double perovskite ZrLa₂MgO₆, [100] axis strained uniaxially by -0.75% by MACE-MPA-0 (machine-learned potential) → strain-induced change in total energy 0.446 meV atom⁻¹, applied uniaxial stress (σ > 0 for tension) -1.393 GPa
Ni₃Ru₃Sc₂C₂ in P4̄m2, #115, +2% (001) biaxial strain by MACE-MPA-0 (machine-learned potential) → strain-induced change in total energy 10.56 meV atom⁻¹, average in-plane stress (tensile positive) 6.411 GPa